{"formula": "RbTlGeCl5Br", "sg": "Imm2", "xc": "DFT-HSE06", "avg. distance from Tl to its 12 NNs [Å]": 3.605}